Calculations on an O atom (bonded to 2 In and 2 Zn; 2.76 Å from the defect) at an O vacancy holding two H (charge 0; as two H on metals; the missing O was bonded to 2 Ga and 1 Zn; nearest metals Ga at 1.9 Å, Zn at 2.1 Å, Ga at 2.2 Å, In at 3.4 Å and Ga at 3.7 Å) in amorphous InGaZnO4 of low density (5.24 g/cm³) with r²SCAN (remark: not checked against measurements; a learned potential made the glass; with the core hole its sign may differ) yield an initial-state O 1s binding-energy shift (relative to its element's mean in the defect-free film) of -0.20 eV and an initial-state O 1s binding-energy shift (relative to the same atom without the defect) of 0.17 eV.